Calculated properties

Ba2CuIrO6 (I4/mmm); r2SCAN; atomic volume 13.3 Å³/atom
Pt4GaSb (P4/mmm); r2SCAN; CIELAB lightness 82; a* value -2; b* value 5; C*_ab 5
CrAu₈Ga₂ intermetallic (C2/m); r2SCAN; Cr 3d electron count per atom (filled states) 5.0; occupied Cr 3d band centre relative to E_F -1.50 eV; Au 5d electron count per atom (filled states) 9.7; occupied Au 5d band centre relative to E_F -4.78 eV; Ga 4s electron count per atom (filled states) 1.4; occupied Ga 4s band centre relative to E_F -6.67 eV
palladium germanide Pd₃Ge (Immm); r2SCAN; theoretical energy gap 0.00 eV